Simulation summary

a bilayer of GaSe-type GaInS2 (S-In-Ga-S from the bottom) on SnS2 with its upper layer shifted 5/12 of the cell's long diagonal from AbC CaaC stacking (site letters ordered from the bottom, upper-case letters for anions, strained to a shared in-plane lattice, AbC AbbA configuration at 1/3) was studied in r2SCAN+rVV10 (remark: not checked against measurements), where its energy relative to AbC AbbA stacking equals 8.02 meV per unit cell, its interlayer spacing d (between the facing atomic planes) equals 3.142 Å and its electrostatic potential step Δφ across the slab (vacuum above minus below) equals 435.8 mV.